Simulation summary

Compound; Symmetry; Case; Method; Remark; top zone-centre optical mode [1/cm]
Ti6C3N2; C2/m; -; PET-OMAD-S (machine-learned potential); without LO-TO splitting; 748
Ti2Sn; I4/mmm; shear strain of +2.4% between the [001] and [100] directions; HSE06 hybrid DFT; without LO-TO splitting; 284
CuTaSn; P6_3/mmc; -; PET-OMat-S (machine-learned potential); without LO-TO splitting; 194
NbPd2; Immm; -; DFT (PBEsol); without LO-TO splitting; 200
RhGe2; Fm-3m; on the lattice of RhSn2; DFT (PBEsol); without LO-TO splitting; 82
Zn2Cd2SSe2Te; Amm2; -; PET-OMat-S (machine-learned potential); without LO-TO splitting; 237
MgAl2GeN4; I-42m; -; r2SCAN meta-GGA; without LO-TO splitting; 735
Pt5GaP; P4/mmm; ε = -4.5% along [110], all other strain components zero; HSE06 hybrid DFT; without LO-TO splitting; 402
Zr2RuSi2; Immm; uniaxial strain ∥ [001]: -1%; PET-OMat-S (machine-learned potential); without LO-TO splitting; 419
Ga2Si2O7; Fd-3m; -; HSE06 hybrid DFT; without LO-TO splitting; 963
ordered GaSb0.2As0.8; I-4; -; HISS; without LO-TO splitting; 274
LiZrSe2; P-3m1; +1.5% uniaxial strain along [0001]; HSE06 hybrid DFT; without LO-TO splitting; 310